Computed values

- Mo3Se4 (P63/m, #176): r2SCAN+rVV10 theoretical band gap 0.00 eV; vs expt.: Mo3Se4 (Chevrel phase, R-3): band gap = 0 eV (a metal, no gap)
- MgCs2Br4 (Pnma, #62): HSE06 theoretical band gap 5.47 eV
- PdNi5 (Cmmm, #65): r²SCAN theoretical band gap 0.00 eV
- AlCdCuTe3 (I-42d, #122): HSE06 theoretical band gap 1.89 eV
- BiAl27P26 (F-43m, #216): B3LYP theoretical band gap 2.62 eV
- SbO5P (C2/c, #15): an optimally tuned hybrid with spin-orbit coupling theoretical band gap 6.15 eV
- TiTe7Se8O32 (P1, #1): r2SCANh theoretical band gap 3.95 eV
- InAgSiSe4 (I-4, #82): HSE06 theoretical band gap 2.26 eV
- Mg2Si2AsP3 (C2, #5): DD-r2SCANH with spin-orbit coupling theoretical band gap 2.15 eV
- manganese(II) aluminate spinel (Fd-3m, #227): HSE06 theoretical band gap 4.59 eV
- SnAg2BaS4 (I222, #23): HSE06 theoretical band gap 1.33 eV; vs expt.: band gap = 1.77 eV (orthorhombic, single crystal)
- SnCdSbP (I212121, #24): r2SCAN+rVV10 theoretical band gap 0.08 eV